Calculated properties

compound	case	functional	remark	binding energy relative to 2 separated H interstitials 6.3 Å deep in amorphous In$_{3}$GaZn$_{2}$O$_{8}$ (positive for binding), with the Fermi level at the a-In$_{3}$GaZn$_{2}$O$_{8}$ VBM [eV]
V_O–2H complex near the interface of a-HfO$_{2}$ on a-In$_{3}$GaZn$_{2}$O$_{8}$	d$_{int}$ = 0.5 Å (in a-In$_{3}$GaZn$_{2}$O$_{8}$, from interface #1)	r2SCAN	one site in one model; a lower structure may be missing; the passivant doesn't stay bonded at the defect; a nearby site is lower; a lower state of another sort isn't counted; includes a wider rearrangement of the stack; not checked against measurements	-1.30